Computed values

In substituting for Si in LaPdZn2Si (Imm2) (20% In) was studied in r2SCAN, where its density of electronic states g(E) within roughly 0.4 eV on either side of the Fermi level equals 0.480 states/eV per atom.
Within r²SCAN+rVV10, copper substituting for nickel in NiGa$_5$ (I4/mcm) (1-in-4 replacement) (remark: doubtful) is found to have a density of electronic states g(E) within roughly 0.4 eV on either side of the Fermi level of 0.210 states/eV per atom.
AgTeF$_6$ (Fm$\bar{3}$m) was studied in r²SCAN-L, where its density of electronic states g(E) within roughly 0.4 eV on either side of the Fermi level equals 0.172 states/eV per atom.
Within HSE06, cadmium substituting for aluminum in V$_2$AlC MAX phase (1-in-8 replacement) is found to have a density of electronic states g(E) within roughly 0.4 eV on either side of the Fermi level of 0.422 states/eV per atom.
Scandium substituting for titanium in Ti$_2$NbAl$_9$ (I4/mmm) (1-in-8 replacement) was studied in HSE06, where its density of electronic states g(E) within roughly 0.4 eV on either side of the Fermi level equals 0.285 states/eV per atom.
SrGaSb (Pnma) was studied in HSE06, where its density of electronic states g(E) within roughly 0.4 eV on either side of the Fermi level equals 0.106 states/eV per atom.
Silicon substituting for aluminum (2-fold site) in RuAl$_5$ (I4/mcm) (dopant: Si, 10%) was studied in HSE06, where its density of electronic states g(E) within roughly 0.4 eV on either side of the Fermi level equals 0.307 states/eV per atom.
Within HSE06+D3(BJ), Bi substituting for Nb in Nb2WMoSe8 (P-6m2) (1 in 6) is found to have a density of electronic states g(E) within roughly 0.4 eV on either side of the Fermi level of 0.267 states/eV per atom.
Within HSE06, iron substituting for manganese (next to 6 Te and 1 Ti) in Mn$_2$TiCrTe$_6$ (R3) (1-in-8 replacement) is found to have a density of electronic states g(E) within roughly 0.4 eV on either side of the Fermi level of 0.389 states/eV per atom, a spin polarization around the Fermi energy of 9.14 %, a total spin magnetic moment of the cell of 10.26 Bohr magnetons and a largest local spin magnetic moment μ$_{spin}$ of 4.521 Bohr magnetons.
Sn substituting for Si in Pt3Si (C2/m) (1 in 8) was studied in HSE06, where its density of electronic states g(E) within roughly 0.4 eV on either side of the Fermi level equals 0.208 states/eV per atom.
Within r2SCAN, a neutral interstitial nitrogen atom in hollandite-type KCr$_4$O$_8$ (26-atom supercell) is found to have a density of electronic states g(E) within roughly 0.4 eV on either side of the Fermi level of 0.291 states/eV per atom, a spin polarization around the Fermi energy of 98.14 %, a total spin magnetic moment of the cell of 17 Bohr magnetons and a largest local spin magnetic moment μ$_{spin}$ of 2.083 Bohr magnetons.
Within BEEF-vdW, V$_2$W$_3$CN$_4$ (P3m1) is found to have a density of electronic states g(E) within roughly 0.4 eV on either side of the Fermi level of 0.398 states/eV per atom.